Simulation summary

At the r2SCAN level, HfMoN₃ (space group Cmcm, No. 63) shows a formation energy of -1.0 eV per atom. At the r2SCAN+U level, GaMo₇Si₁₅AsO₄₈ (space group P1, No. 1) shows a density of 3.89 g/cm³ and an energy above competing phases of 99 meV/atom. At the r2SCAN level, Rb₂CaMgF₆ (space group P4/mbm, No. 127) shows a bulk modulus of 60 GPa. According to HSE06, Mg₂HgZnS₄ (space group I4̄2m, No. 121) has a calculated band gap of 2.8 eV. At the r2SCAN level, a H interstitial defect (Hᵢ) in Sc₂Au₂InSn (space group P4̄m2, No. 115) shows a binding energy of one added H atom of -0.34 eV, a volume that one added H atom takes up of 2.0 Å³ and a change of the cell's net moment with one H atom added of 0.00 μB. According to r2SCAN, Cd2B2O5 (space group P-1) has a formation energy of -2.1 eV per atom. At the r2SCAN+rVV10 level, CdAsSe₂Br (space group C2/m, No. 12) shows a density of 5.48 g/cm³, an energy above competing phases of 40 meV/atom and a cohesive energy of 2.74 eV/atom. At the r2SCAN level, the (021) surface of ErNi2B2 (space group C2/c) (no spin) shows a surface energy of 2.0 J/m². At the r2SCAN level, La₈PtUTa₆O₃₂ (space group P1, No. 1) shows a density of 7.82 g/cm³, an energy above competing phases of 32 meV/atom and a cohesive energy of 7.11 eV/atom. At the r2SCAN+D4 level, BiSbO₂S (space group P2₁/m, No. 11) shows a calculated least direct gap of 1.66 eV. According to HSE06+D3, Cs₈Li₄Ga₃AlAs₈ (space group C2, No. 5) has a net magnetic moment of 0.0 μB per atom. At the r2SCAN level, GaSnSbO₆ (space group Pnc2, No. 30) shows a density of 6.82 g/cm³, an energy above competing phases of 21 meV/atom and a cohesive energy of 4.66 eV/atom.